Computed values

crystal  symmetry  theory  formation energy [eV/atom]
TaLaO₄  P4̄m2  PBEsol  -2.96